the reactant complex of the gas-phase protolysis NbH3Cp2 + HI → NbH3CpI + CpH, singlet / PBE0-D3(BJ)//ωB97X-D3(BJ) (remark: not checked against measurements) / enthalpy minus the summed enthalpies of the isolated reactants, all at 298 K -33.1 kJ mol⁻¹
amorphous In-Zn oxide (In:Zn = 1:1), In atom (bonded to 5 O and 1 H; to 6 O without the defect; 2.00 Å from the defect) at an O vacancy holding one H (charge +1; as H on metal; the missing O was bonded to 1 In and 3 Zn; nearest metals Zn at 2.0 Å, In at 2.2 Å, Zn at 2.3 Å, In at 3.0 Å and Zn at 3.1 Å) / HSE06 on r²SCAN geometries (remark: such values missed their lab check, which had only other elements; a learned potential made the glass; includes a lasting rearrangement of the glass) / indium-115 quadrupolar coupling C_Q -140 MHz
N2H4 adsorbed on Ru(0001) precovered with 1.3 dmbd per nm², 1.59 nm² cell, dmbd: 2,3-dimethylbutadiene / rev-vdW-DF2 / nearest surface Ru distance from adsorbate N 2.19 Å / N–H bond distance in the adsorbate 1.03 Å / N–N bond length in the adsorbate 1.47 Å
amorphous gallium-zinc oxide (1:1 Ga:Zn), O atom (bonded to 2 Ga and 2 Zn; 3.91 Å from the defect) at interstitial H (charge -1; as a hydroxyl; nearest metals Zn at 2.3 Å, Zn at 2.5 Å, Zn at 2.6 Å, Zn at 2.6 Å and Ga at 2.8 Å) / r²SCAN (remark: not checked against measurements; a learned potential made the glass; metals trap two of the electrons; without the cell's charged background, about 0.2 eV higher per unit of positive charge; with the core hole its sign may differ) / initial-state chemical shift of the O 1s binding energy from its mean in the defect-free film 0.06 eV / O 1s binding energy shift in the initial-state approximation, relative to the same atom without the defect 0.26 eV
bare (0001)-oriented rhenium surface, ordered monolayer of the carboxylic acid C9H18O2 (R-COOH → RCOO* + ½ H2, R = octyl), 5.08 molecules/nm², 1 per cell / rev-vdW-DF2 (remark: this kind of calculation missed its lab check) / ML thickness (top atom of uncoated substrate to top atom of film, leaving out H) 12.0 Å
the intermediate in the aqueous cleavage of the Zn-Se bond of Zn(OH)(H2O)2-SeH (a cluster model of ZnSe) by HF, 3 further explicit waters, etchant at 1 mol/L, a path on which the metal first binds the new group; at this point: with the bond whole and a new group other than water on the metal / B3LYP-D4/C-PCM / Zn–Se distance to the leaving group 2.383 Å / internuclear separation R(Zn–F) of the new bond 1.958 Å / new bond–leaving group bond angle 120 degrees
c-Si, B–Te complex (B$_\text{Si}$–Te$_\text{Si}$), charge 0, spin 1/2, about Cs symmetry, nucleus: Si with 4 Si at 2.35 to 2.36 Å, 5.78 Å from the atom with the most spin, mean of 4 alike / DD-PBE0 on HSE06 geometries (remark: the cell is far too small for this state; sensitive to the k-mesh; the isotropic part lacks core polarization) / ²⁹Si isotropic hf coupling (A$_{xx}$ + A$_{yy}$ + A$_{zz}$)/3 -18.6 MHz / anisotropic ²⁹Si hyperfine constant b (A∥ = a + 2b) -0.26 MHz
bare (0001)-oriented cobalt surface, S atom (bonded to 3 Co of the surface) of reacted SOCl2 (split into S (on Co), O (on Co) and 2 × Cl (on Co)), at a coverage of 1.19/nm² / PBEsol ΔSCF on r²SCAN+rVV10 geometries (remark: not checked against measurements; other products may be lower) / ΔBE(S 2p3/2) vs. S bonded to O and 2 Cl in SOCl$_2$(g) (adsorbate-free surface work function added) -7.99 eV